DFT results

(110) monoclinic ordered Na0.5Li0.5O2 surface (P2/m), 5.1 Å film
functional: PBE+D3(BJ)
work function: 4.85 eV

β-ZrSi (Cmcm), (010) surface, 14.8 Å film
functional: PBE
remark: doubtful: it includes the strain energy of another functional's geometry
surface energy: 2.05 J/m2

Li11Mg (P-6m2), neutral Li vacancy (site 3 of 6), 48-atom cell
functional: WC
density of states within about 0.4 eV of the Fermi level: 0.457 states/eV per atom

CuGaS2 (Pmn21), Ge substituting for Ga, 25% Ge
functional: PBEsol
remark: doubtful
density of states within about 0.4 eV of the Fermi level: 0.209 states/eV per atom

monoclinic Cd12Se9Te2S (Cm)
functional: PET-OMat-S (machine-learned potential)
shear modulus (Hill average): 15.00 GPa
Young's modulus (Hill average): 40.28 GPa
highest zone-centre vibration of the computed cell: 248.7 cm⁻¹
energy of mixing from Cd4Se3Te and Cd4Se3S in the Cm structure: -1.842 meV/atom
Poisson's ratio (Hill average): 0.343
longitudinal speed of sound in a polycrystal: 3.436 km/s

rhombohedral SnBiSbTe4 (R3m), free-standing 2D crystal, 1 layer
functional: r2SCAN+rVV10
remark: doubtful
electron affinity: 4.22 eV

MgZnO2 (P4/mmm)
functional: PBEsol
lattice constant a: 3.002 Å
lattice constant c: 4.236 Å

(10-10) hexagonal WN surface (P63mc), 7.5 Å film
functional: PW91
remark: doubtful: it includes the strain energy of another functional's geometry
surface energy: 1.26 J/m2

(001) face-centered cubic Pd surface, 5.9 Å film
functional: PBE
mean distance to the nearest neighbour: 2.763 Å
distance between the film's outermost nuclei: 3.873 Å
shortest distance between two atoms: 2.763 Å

Cd3SSe2 (Imm2), (010) surface, 6.4 Å film
functional: HSE06@PBE
calculated smallest direct gap: 2.435 eV

low cristobalite (SiO2), (001) facet, 5.3 Å film
functional: PET-OMat-S (machine-learned potential)
surface energy: 1.92 J/m2
experimental value: SiO2 (amorphous): mean surface energy = 0.26 J/m² (siloxane (Si-O-Si) surface)

(11-20) delafossite PdCoO2 surface, 5.7 Å film
functional: PET-OMat-S (machine-learned potential)
surface energy: 1.28 J/m2

α-Ga2O3
functional: PBE+D3
calculated smallest direct gap: 3.039 eV
experimental value: smallest direct gap = 5.32 eV (corundum)

(001) tetragonal FeGa3 surface (P42/mnm), 9.7 Å film
functional: SCAN
remark: doubtful
work function: 4.45 eV

β-Si3N4, C_N (site 1 of 2), 1 in 24
functional: r2SCAN+rVV10
net spin moment of the cell: 1 μB
largest spin moment on one atom: 0.387 μB

(10-10) hexagonal NbSiC2 surface (P63mc), 8.2 Å film
functional: r²SCAN
density of states within about 0.2 eV of the Fermi level: 0.216 states/eV per atom